Computed values

Compound  System  Functional  Remark  Initial-state energy (molecule next to the bond) referenced to the free gas and the bare glass [eV]
carbon-doped oxide (SiCOH) with one CH3 per Si (amorphous Si22C22O33H66 model)  reaction Si-CH3 + HCl → Si-Cl + CH4 of one molecule with one Si-CH3 bond, 1.84 Å bond selected for a low-energy activated complex, first shell of 3 O and 1 C for the attacked Si, 3 H and 1 Si for the leaving C, Si–C–neighbor angles 111°, 111°, 112°  PBE0-D3(BJ) on r2SCAN+rVV10 geometries  not checked against measurements; the glass is a bond-switching model  -0.49